Simulation summary

* Sr4AuSn in C2/c: r2SCAN NN Sr–Au separation 3.18 angstrom, NN Sr–Sn separation 3.41 angstrom
* C$_{11}$H$_{16}$ClNO$_3$ in P$\bar{1}$: r2SCAN+rVV10 NN H–Cl separation 2.09 angstrom
* C$_7$H$_3$O$_2$N$_2$Cl in P$\bar{1}$: r2SCAN+rVV10 NN C–H separation 1.08 angstrom, NN C–N separation 1.16 angstrom, NN O–N separation 1.22 angstrom, distance between nearest carbon atoms 1.38 angstrom, NN C–Cl separation 1.71 angstrom
* C$_9$H$_3$Cl$_3$O$_3$ in P2$_1$2$_1$2$_1$: r2SCAN+rVV10 NN C–H separation 1.08 angstrom, NN C–O separation 1.19 angstrom, distance between nearest carbon atoms 1.39 angstrom, NN C–Cl separation 1.78 angstrom
* CrK$_2$Np$_2$Se$_6$ in C2/m: r2SCAN+rVV10 NN Cr–Se separation 2.61 angstrom, NN Np–Se separation 2.86 angstrom, NN K–Se separation 3.25 angstrom
* AlRu$_3$Y$_2$ in P6$_3$/mmc: r2SCAN distance between nearest ruthenium atoms 2.65 angstrom, NN Ru–Al separation 2.66 angstrom, NN Y–Ru separation 3.09 angstrom
* Cs$_2$Li$_2$O$_4$Pu in C2/m: r2SCAN NN Li–O separation 1.99 angstrom, NN Pu–O separation 2.21 angstrom, NN Cs–O separation 3.07 angstrom
* Bi$_2$CLa$_6$N in Fm$\bar{3}$m: r2SCAN+rVV10 NN La–N separation 2.56 angstrom, NN La–C separation 2.59 angstrom, NN La–Bi separation 3.64 angstrom
* Br$_2$ClFK$_4$ in Imma: r2SCAN+rVV10 NN K–F separation 2.82 angstrom, NN K–Cl separation 3.04 angstrom, NN K–Br separation 3.14 angstrom
* VMnAl in P4/nmm: r2SCAN NN V–Mn separation 2.56 angstrom, NN Mn–Al separation 2.62 angstrom
* Mg$_2$RhZr in I4/mmm: r2SCAN NN Zr–Rh separation 2.74 angstrom, NN Mg–Rh separation 2.79 angstrom, distance between nearest magnesium atoms 3.06 angstrom
* Li3YAc2Se6 in C2/m: r2SCAN+rVV10 NN Li–Se separation 2.48 angstrom, NN Y–Se separation 2.86 angstrom, NN Ac–Se separation 3.08 angstrom